Calculated properties

r2SCAN-D4/SMD//B3LYP-D4 with no outer waters run on the aqueous equilibrium [Pb(H2O)6]²⁺ + C2H4NO2⁻ ⇌ [Pb(C2H4NO2)(H2O)3]⁺ + 3 H2O, ligand, in any protonation state: glycinate (remark: the same calculation in ωB97M-V/SMD missed its lab check; the method's mean absolute error on like measurements is 8.8 log units) finished: lg K for complex formation at 25 °C = 12.2